First-principles data

At the rVV10 level, 1T-ZrSe2 in P-3m1 (at 0.5 GPa) shows a G_VRH of 24.28 GPa, a modulus of elasticity (Hill average) of 60.31 GPa, a C11 of 108.5 GPa, a C12 of 25.34 GPa and a C13 of 14.31 GPa. At the PET-OMAD-S (machine-learned potential) level, MgLi3Ir8Ge4 in I4/mmm, no. 139 shows a G_VRH of 87.63 GPa, a modulus of elasticity (Hill average) of 226.8 GPa, a C11 of 329.9 GPa, a C12 of 144.5 GPa, a C13 of 111.2 GPa and a C33 of 273.6 GPa. At the PET-OMat-S (machine-learned potential) level, AlAuNd in P-62m, no. 189 shows a G_VRH of 29.80 GPa, a modulus of elasticity (Hill average) of 79.61 GPa, a C11 of 108.9 GPa, a C12 of 51.96 GPa, a C13 of 75.36 GPa and a C33 of 112.6 GPa. According to PET-OMat-S (machine-learned potential), Ta2Mn3Al in Cmmm has a G_VRH of 94.85 GPa, a modulus of elasticity (Hill average) of 243.3 GPa, a Hill-averaged Poisson ratio of 0.282, a longitudinal sound velocity vl (polycrystalline) of 5.316 km/s, a shear sound speed (polycrystalline) of 2.927 km/s and a Debye temperature ΘD from the average sound velocity of 404.5 K.